transition-state theory on r2SCAN+rVV10 predicts that the reaction [C4H7O]H* + RuO4 → [C4H7O]ORuO2(OH)* at a full inhibitor layer of butanal (bound by butanal → C4H8O*; 0.9 per nm²) on amorphous Si3N4 with 4.3 NH2 and 4.3 NH per nm² (1.16 nm² cell, gas at 10 Pa) (remark: not checked against measurements; its edge-sharing tetrahedra may be unusually reactive; one patch of a glass that a learned potential made; the slab has a lower form; with estimated vibrations) has an Arrhenius activation energy at 250 °C, relative to the adsorbed state of 0.52 eV, a log10 of the frequency factor for reaction of the adsorbed molecule in s⁻¹ at 250 °C of 12.7, a log10 of the surface reaction rate constant relative to the adsorbed state, k in s⁻¹, T = 250 °C of 7.7, a log k$_{b}$ (base 10, backward reaction, s⁻¹) at 250 °C of -5.4 and a log10 of the fraction of impinging molecules that react at 250 °C of -1.1.

transition-state theory on ωB97M-V//r2SCAN+rVV10 predicts that the reaction OH* + CF3COOH → O2CCF3* + H2O on methylated a-SiO$_{2}$ slab modeling SiOCH, bearing 2.8 Si-CH$_{3}$ groups and 1.4 OH groups per nm² (surface cell area 1.45 nm², p = 10 Pa) (remark: r2SCAN+rVV10 missed its lab check on sticking probabilities; one patch of a glass that a learned potential made; the slab may have a lower form) has an Arrhenius activation energy at 250 °C, relative to the adsorbed state of 0.98 eV, a log10 of the surface reaction rate constant relative to the adsorbed state, k in s⁻¹, T = 250 °C of 2.8, a log k$_{b}$ (base 10, backward reaction, s⁻¹) at 250 °C of 4.9 and a log10 of the fraction of impinging molecules that react at 250 °C of -8.1.

transition-state theory on r2SCAN+rVV10 predicts that the reaction [C2H5O]* + MoO2Cl2 → Cl* + [C2H5O]MoO2Cl at a full inhibitor layer of ethanol (bound by EtOH → C2H5O* + ½ H2; 5.7 per nm²) on clean (0001) facet of Ru (surface cell area 1.57 nm², p = 10 Pa) (remark: not checked against measurements; a higher saddle may lie on the way; a lower path may exist; from a constrained structure, not a true saddle; the adsorbed precursor is ionized, so this holds only at about one per cell; the top may be a constrained point on the way into the layer; with estimated vibrations) has an Arrhenius activation energy at 400 °C, relative to the adsorbed state of 0.46 eV, a log10 of the frequency factor for reaction of the adsorbed molecule in s⁻¹ at 400 °C of 12.2 and a log10 of the surface reaction rate constant relative to the adsorbed state, k in s⁻¹, T = 400 °C of 8.8.

transition-state theory on rev-vdW-DF2//r2SCAN+rVV10 gives the reaction [C6H6N]* + Mo(C6H6)2 → [C6H6N]Mo(C6H6)* + C6H6 at a full inhibitor layer of aniline (bound by aniline + OH* → C6H6N* + H2O; 4.5 per nm²), less one molecule per cell, on amorphous Al$_{2}$O$_{3}$ film surface with an areal OH density of 7.2/nm² (surface cell area 1.11 nm², p = 10 Pa) (remark: not checked against measurements; from a constrained structure, not a true saddle; one patch of a glass that a learned potential made; the slab has a lower form; the true top may be higher; with estimated vibrations) an Arrhenius activation energy at 250 °C, relative to the adsorbed state of 2.48 eV and a log10 of the surface reaction rate constant relative to the adsorbed state, k in s⁻¹, T = 250 °C of -10.4.

transition-state theory on r2SCAN+rVV10 predicts that the reaction HfCp2Cl2 → Hf(C5H5)2Cl* + Cl* (HfCp2Cl2 = dichlorobis(cyclopentadienyl)hafnium) at a full inhibitor layer of acetylacetone (enol) (bound by Hacac → C5H7O2* + ½ H2; 2.7 per nm²) on clean (110) facet of W (surface cell area 1.48 nm², p = 10 Pa) (remark: not checked against measurements; other bonds change too; the inhibitors move aside, over an unknown barrier; with estimated vibrations) has an Arrhenius activation energy at 250 °C, relative to the adsorbed state of 0.41 eV, a log10 of the frequency factor for reaction of the adsorbed molecule in s⁻¹ at 250 °C of 12.0, a log10 of the surface reaction rate constant relative to the adsorbed state, k in s⁻¹, T = 250 °C of 8.0 and a log10 of the forward turnover frequency in s⁻¹ at 250 °C, neglecting the reverse reaction of -1.4.

transition-state theory on rev-vdW-DF2//r2SCAN+rVV10 gives the reaction benzaldehyde → benzaldehyde* (bound by its C and its O) on amorphous HfO$_{2}$ film surface with an areal OH density of 6.7/nm² (surface cell area 1.19 nm², p = 10 Pa) (remark: this method missed its lab check on sticking probabilities; one patch of a glass that a learned potential made) an Arrhenius activation energy at 250 °C, relative to the adsorbed state of 0.53 eV, a log10 of the surface reaction rate constant relative to the adsorbed state, k in s⁻¹, T = 250 °C of 7.2, a log k$_{b}$ (base 10, backward reaction, s⁻¹) at 250 °C of 12.9 and a log10 of the forward turnover frequency in s⁻¹ at 250 °C, neglecting the reverse reaction of 3.3.

transition-state theory on r2SCAN+rVV10 predicts that the reaction [C6H13S]* + MoCl5 → Cl* + [C6H13S]MoCl4 at a full inhibitor layer of hexanethiol (bound by HexSH → C6H13S* + ½ H2; 5.6 per nm²) on pristine TiN(100) (surface cell area 1.78 nm², p = 10 Pa) (remark: not checked against measurements; a higher saddle may lie on the way; from a constrained structure, not a true saddle; the adsorbed precursor is ionized, so this holds only at about one per cell; with estimated vibrations) has an Arrhenius activation energy at 400 °C, relative to the adsorbed state of 2.14 eV, a log10 of the frequency factor for reaction of the adsorbed molecule in s⁻¹ at 400 °C of 11.3 and a log10 of the surface reaction rate constant relative to the adsorbed state, k in s⁻¹, T = 400 °C of -4.7.

transition-state theory on rev-vdW-DF2//r2SCAN+rVV10 predicts that the reaction thiophene → C4H3S* + H* (by C-H scission) on clean (111) facet of Cu (surface cell area 0.88 nm², p = 10 Pa) (remark: this method missed its lab check on sticking probabilities) has an Arrhenius activation energy at 250 °C, relative to the adsorbed state of 1.19 eV, a log10 of the surface reaction rate constant relative to the adsorbed state, k in s⁻¹, T = 250 °C of 1.2, a log k$_{b}$ (base 10, backward reaction, s⁻¹) at 250 °C of 5.0 and a log10 of the fraction of impinging molecules that react at 250 °C of -10.0.

transition-state theory on optB88-vdW//r2SCAN+rVV10 gives the reaction O-H* + Si(nPr)(OMe)3 → O-Si(nPr)(OMe)2* + MeOH (Si(nPr)(OMe)3 = trimethoxy(propyl)silane) on OH-covered Cu$_{2}$O(100) (5.6 bridging OH per nm²), a model for native Cu oxide (surface cell area 1.43 nm², p = 10 Pa) (remark: r2SCAN+rVV10 missed its lab check on sticking probabilities) an Arrhenius activation energy at 250 °C, relative to the adsorbed state of 1.04 eV, a log10 of the surface reaction rate constant relative to the adsorbed state, k in s⁻¹, T = 250 °C of 0.6, a log k$_{b}$ (base 10, backward reaction, s⁻¹) at 250 °C of -1.1 and a log10 of the fraction of impinging molecules that react at 250 °C of -8.4.

transition-state theory on rev-vdW-DF2//r2SCAN+rVV10 gives the reaction benzaldehyde → C7H5O* + H* (by C-H scission) on clean (110) facet of Mo (surface cell area 1.12 nm², p = 10 Pa) (remark: this method missed its lab check on sticking probabilities) an Arrhenius activation energy at 250 °C, relative to the adsorbed state of 0.54 eV, a log10 of the surface reaction rate constant relative to the adsorbed state, k in s⁻¹, T = 250 °C of 7.9, a log k$_{b}$ (base 10, backward reaction, s⁻¹) at 250 °C of 5.0 and a log10 of the fraction of impinging molecules that react at 250 °C of 0.0.